Simulation summary

| Formula | Space group | Theory | Wavelength (dip in reflectance) [nm] | Reflectance (dip in reflectance) [%] |
|---|---|---|---|---|
| cubic intermetallic MgHfRuPt | F-43m, #216 | DFT-r2SCAN | 470 | 39 |
| tetragonal intermetallic TiPdPtZn | I-4m2, #119 | DFT-r2SCAN | 430 | 46 |
| tetragonal intermetallic Pd5ZnAl4 | P4/mmm, #123 | DFT-r2SCAN | 450 | 20 |
| Y2MgAl | Fm-3m | DFT-r2SCAN | 390 | 49 |
| tetragonal barium gold telluride BaAuTe2 | I-42d, #122 | r²SCAN+rVV10 | 480 | 26 |
| orthorhombic dysprosium iridium boride DyIr2B2 | Fddd, #70 | DFT-r2SCAN | 690 | 33 |
| monoclinic intermetallic Ta2Ru3Pt2 | C2/m, #12 | DFT-r2SCAN | 420 | 56 |
| tetragonal intermetallic YIr2Al2 | I4/mmm, #139 | DFT-r2SCAN | 420 | 50 |
| orthorhombic SnSiP3 | Pnma, #62 | DFT-r2SCAN | 520 | 38 |
| cubic calcium gold nitride Ca3AuN | Pm-3m, #221 | DFT-r2SCAN | 580 | 10 |
| tetragonal intermetallic Y4ZnIn | P4/mmm, #123 | DFT-r2SCAN | 440 | 46 |
| orthorhombic intermetallic TaWIr2 | Pmma, #51 | DFT-r2SCAN | 630 | 50 |